Calculated properties

formula	symmetry	functional	energy above hull [meV/atom]	cohesive energy [eV/atom]	density [g/cm³]	formation energy with spin-orbit coupling [eV/atom]
Cs2TlGa3F12	R-3m	r²SCAN	0.0	4.15	5.08	-2.890